Calculated properties

non-crystalline SiO₂ with 4.1 surface OH groups per square nanometer, reaction O-H* + Hf(NMe2)4 → O-Hf(NMe2)3* + HNMe2 (Hf(NMe2)4 = tetrakis(dimethylamido)hafnium) at a full inhibitor layer of bis(dimethylamino)dimethylsilane (bound by SiMe2(NMe2)2 + H* → SiC4H12N* + C2H7N; 2.1 per nm²), 1.45 nm² surface unit cell, gas-phase pressure of 10 Pa by transition-state theory on r2SCAN+rVV10 (remark: not checked against measurements; one patch of a glass that a learned potential made; the slab has a lower form; with estimated vibrations) → log10 of the rate constant of desorption of the gaseous product in s⁻¹ (250 °C) 11.6, log10 of the reaction probability per collision (250 °C) -6.2